transition-state theory on optB88-vdW//r2SCAN+rVV10 gives the reaction WCl4* + H2 → WHCl3* + HCl on TiN(111) with 1 ML of O in the next N positions and H on 1/3 of the O, holding the O-WCl$_4$* left by O-H* + WCl$_5$ → O-WCl$_4$* + HCl (cell footprint 0.93 nm², gas pressure set to 10 Pa) (remark: not checked against measurements; a lower path may exist; the precursor's own reaction is doubtful) an activation energy for reaction out of the adsorbed state from the Arrhenius equation at 250 °C of 0.98 eV, a log10 of the surface reaction rate constant relative to the adsorbed state, k in s⁻¹, T = 250 °C of 3.4, a log k$_b$ (base 10, backward reaction, s⁻¹) at 250 °C of 12.3 and a log10 of the reactive sticking probability at 250 °C of -13.5.
transition-state theory on HSE06-D3(BJ)//r2SCAN+rVV10 gives the reaction O-H* + Cu(hfac)2 → O-Cu(hfac)* + Hhfac (Cu(hfac)2 = bis(hexafluoroacetylacetonato)copper) at a full inhibitor layer of (dimethylamino)trimethylsilane (bound by SiMe3(NMe2) + H* → SiC3H9* + C2H7N; 2.8 per nm²) on amorphous SiO$_2$ film surface with an areal OH density of 4.1/nm² (cell footprint 1.45 nm², gas pressure set to 10 Pa) (remark: not checked against measurements; crowded by its periodic images; one patch of a glass that a learned potential made; the slab has a lower form; with estimated vibrations) an activation energy for reaction out of the adsorbed state from the Arrhenius equation at 250 °C of 2.26 eV and a log10 of the surface reaction rate constant relative to the adsorbed state, k in s⁻¹, T = 250 °C of -10.0.